Task: estimate the r2SCAN result for monoclinic Sr2AuGe2 [C2/m] (remark: metallic, and in good metals electrons carry most of the heat).
Answer: Pugh's ratio B/G 1.62, longitudinal sound velocity 3.65 km/s, transverse speed of sound 2.13 km/s, average sound velocity 2.36 km/s, Θ_D 235 K and κ_ph,min 0.49 W/m·K

Q: What does r2SCAN give for Y2MgTiN [P4/mmm]?
A: The electronic density of states at the Fermi level N(E_F) is 0.63 per eV per atom.

Task: estimate the r2SCAN result for rhombohedral MgAu4Zn2In [R-3m].
Answer: 5d orbital population per Au atom (occupied states) 9.8, normalized first moment of the occupied Au 5d projected density of states about E_F -5.16 eV, 3d orbital population per Zn atom (occupied states) 10, normalized first moment of the occupied Zn 3d projected density of states about E_F -7.92 eV, 5s orbital population per In atom (occupied states) 1.4 and normalized first moment of the occupied In 5s projected density of states about E_F -6.33 eV

Task: estimate the r2SCAN result for hexagonal Hf5ZnSb3 [P63/mcm].
Answer: shear modulus of elasticity 74.4 GPa, elastic modulus 187 GPa, Poisson ratio 0.26, ρ 12.1 g/cm^3, bulk modulus B 129 GPa and universal anisotropy factor A_U 0.16